{"formula": "reaction Mo((CH3)3CN)2(N(CH3)2)2* → Mo((CH3)3CN)2(CH3NCH2)(N(CH3)2)* + H* on Mo(110) precovered with 1.1 (CH3)3CN per nm²", "case": "1.75 nm² cell", "xc": "rev-vdW-DF2", "remark": "this method missed its lab check on clean surfaces' barriers; an adsorbed state may be short-lived", "activation energy from the adsorbed reactant [eV]": 0.38}